Calculated properties

At the an independent-particle absorption spectrum (r2SCAN+U, shifted to HSE06's gap) level, LiMnF<sub>4</sub> (P1) (gap: HSE06, wavelength: 589, thickness: 500) shows a V<sub>d</sub> of 35.8. At the an independent-particle absorption spectrum (r2SCAN, shifted to HSE06's gap) level, La<sub>2</sub>ZnPtO<sub>6</sub> (P2<sub>1</sub>/c) (gap: HSE06, wavelength: 589, thickness: 500) shows a V<sub>d</sub> of 21.4. At the an independent-particle absorption spectrum (r2SCAN, shifted to HSE06's gap) level, CdC2O4 (P21/c) (gap: HSE06, wavelength: 589, thickness: 500) shows a V<sub>d</sub> of 45.7. At the an independent-particle absorption spectrum (r2SCAN, shifted to G0W0's gap) level, scheelite-type NaReO<sub>4</sub> (gap: G0W0, wavelength: 589, thickness: 500) shows a V<sub>d</sub> of 42.3. At the an independent-particle absorption spectrum (r2SCAN+rVV10, shifted to HSE06's gap) level, KAs4O6(N3) (P6/mmm) (gap: HSE06, wavelength: 589, thickness: 500) shows a V<sub>d</sub> of 26.2. According to an independent-particle absorption spectrum (r2SCAN+rVV10, shifted to HSE06's gap), Ca<sub>2</sub>HfO<sub>4</sub> (P2<sub>1</sub>/c) (gap: HSE06, wavelength: 589, thickness: 500) has a V<sub>d</sub> of 43.5. At the an independent-particle absorption spectrum (r2SCAN+rVV10, shifted to HSE06's gap) level, TlLuF6 (P-6) (gap: HSE06, wavelength: 589, thickness: 500) shows a V<sub>d</sub> of 53.7.